Computed values

rev-vdW-DF2 predicts that WOI2 on Si-terminated tetragonal WSi2(112) (remark: the surface itself rearranges; some starts fell apart, so it may be short-lived) has a W–O bond length in the adsorbate of 2.19 Å.